First-principles data

## cesium calcium hydride (CsCaH₃) [Pm3̄m]
PET-OMAD-S (machine-learned potential) results
G_H: 22.11 GPa
VRH Young's modulus: 50.60 GPa
elastic stiffness constant C11: 54.03 GPa
elastic stiffness constant C12: 8.57 GPa
elastic stiffness constant C44: 21.70 GPa
Poisson's ratio (Voigt–Reuss–Hill average): 0.144

## ordered Sc₀.₅In₀.₅N [R3m]
DFT (PBEsol) results
G_H: 45.87 GPa
VRH Young's modulus: 124.2 GPa
elastic stiffness constant C11: 229.7 GPa
elastic stiffness constant C12: 113.5 GPa
elastic stiffness constant C13: 90.30 GPa

## BaMg₂SbAs [C2/m]
PET-OMAD-S (machine-learned potential) results
G_H: 27.48 GPa
VRH Young's modulus: 67.44 GPa
highest Γ-point phonon frequency of the simulation cell: 273.2 cm-1
enthalpy of mixing ΔH_mix from the P3̄m1 end members BaMg₂Sb₂ and BaMg₂As₂: 12.03 meV atom⁻¹
Poisson's ratio (Voigt–Reuss–Hill average): 0.227
longitudinal wave velocity of the polycrystalline aggregate: 4.211 km/s

## ZrTi2C3 [Immm]
PET-OMAD-S (machine-learned potential) results
G_H: 148.7 GPa
VRH Young's modulus: 370.1 GPa
Poisson's ratio (Voigt–Reuss–Hill average): 0.244
longitudinal wave velocity of the polycrystalline aggregate: 8.814 km/s
transverse elastic wave velocity in the polycrystal: 5.126 km/s
θ_D^el: 763.5 K

## L10 PtZn, at 7.5 GPa
PET-OMAD-S (machine-learned potential) results
G_H: 78.80 GPa
VRH Young's modulus: 211.7 GPa
elastic stiffness constant C11: 357.1 GPa
elastic stiffness constant C12: 140.9 GPa
elastic stiffness constant C13: 192.4 GPa
elastic stiffness constant C33: 269.3 GPa

## SnSi3 [P-4m2]
DFT (PBEsol) results
G_H: 45.97 GPa
VRH Young's modulus: 114.7 GPa
elastic stiffness constant C11: 143.3 GPa
elastic stiffness constant C12: 30.44 GPa
elastic stiffness constant C13: 52.76 GPa
elastic stiffness constant C33: 122.0 GPa

## ordered CsI₀.₅Cl₀.₅ [P4/mmm]
DFT (PBE) results
G_H: 8.63 GPa
VRH Young's modulus: 22.11 GPa
Poisson's ratio (Voigt–Reuss–Hill average): 0.281
longitudinal wave velocity of the polycrystalline aggregate: 2.590 km/s
transverse elastic wave velocity in the polycrystal: 1.429 km/s
θ_D^el: 136.3 K

## HfSiC₂ [P4̄m2], +1.5% biaxial strain parallel to (001)
DFT (PBEsol) results
G_H: 45.64 GPa
VRH Young's modulus: 125.4 GPa
elastic stiffness constant C11: 297.7 GPa
elastic stiffness constant C12: 67.73 GPa
elastic stiffness constant C13: 127.5 GPa
elastic stiffness constant C33: 245.5 GPa

## Y₂AsPO₈ [I4̄m2]
PET-OMAD-S (machine-learned potential) results
G_H: 58.67 GPa
VRH Young's modulus: 153.7 GPa
highest Γ-point phonon frequency of the simulation cell: 998.7 cm-1
enthalpy of mixing ΔH_mix from the I41/amd end members YPO₄ and YAsO₄: 7.974 meV atom⁻¹
Poisson's ratio (Voigt–Reuss–Hill average): 0.310
longitudinal wave velocity of the polycrystalline aggregate: 6.858 km/s

## antifluorite beryllium carbide
PET-OMAD-S (machine-learned potential) results
G_H: 216.5 GPa
VRH Young's modulus: 473.8 GPa
elastic stiffness constant C11: 549.0 GPa
elastic stiffness constant C12: 17.43 GPa
elastic stiffness constant C44: 188.7 GPa
Poisson's ratio (Voigt–Reuss–Hill average): 0.094
lab value: Young's modulus 310 GPa (fibre or wire, along its axis), Poisson's ratio 0.1

## MgAl2Se4 [Fd-3m]
PET-MAD-S 1.6 (machine-learned potential) results
G_H: 31.55 GPa
VRH Young's modulus: 82.32 GPa
elastic stiffness constant C11: 91.95 GPa
elastic stiffness constant C12: 59.41 GPa
elastic stiffness constant C44: 49.04 GPa
Poisson's ratio (Voigt–Reuss–Hill average): 0.305

## SrGaGeH [P3m1], +0.5% biaxial strain in the (0001) plane
DFT (PBEsol) results
G_H: 42.12 GPa
VRH Young's modulus: 98.89 GPa
elastic stiffness constant C11: 137.5 GPa
elastic stiffness constant C12: 30.52 GPa
elastic stiffness constant C13: 21.75 GPa

## cubic sodium antimonide [Fm3̄m]
PET-OMAD-S (machine-learned potential) results
G_H: 10.86 GPa
VRH Young's modulus: 27.89 GPa
elastic stiffness constant C11: 25.06 GPa
elastic stiffness constant C12: 19.78 GPa
elastic stiffness constant C44: 24.94 GPa
Poisson's ratio (Voigt–Reuss–Hill average): 0.284

## Lu₃PbC [Pm3̄m]
PET-OMAD-S (machine-learned potential) results
G_H: 60.05 GPa
VRH Young's modulus: 146.7 GPa
elastic stiffness constant C11: 188.5 GPa
elastic stiffness constant C12: 37.36 GPa
elastic stiffness constant C44: 51.46 GPa
Poisson's ratio (Voigt–Reuss–Hill average): 0.221

## defect chalcopyrite cadmium indium selenide
DFT (PBEsol) results
G_H: 15.47 GPa
VRH Young's modulus: 39.44 GPa
elastic stiffness constant C11: 39.76 GPa
elastic stiffness constant C12: 21.88 GPa
elastic stiffness constant C13: 24.09 GPa
elastic stiffness constant C33: 43.04 GPa

## rock salt barium selenide [Fm3̄m]
DFT (PBEsol) results
G_H: 22.78 GPa
VRH Young's modulus: 57.51 GPa
elastic stiffness constant C11: 93.66 GPa
elastic stiffness constant C12: 13.69 GPa
elastic stiffness constant C44: 15.34 GPa
Poisson's ratio (Voigt–Reuss–Hill average): 0.262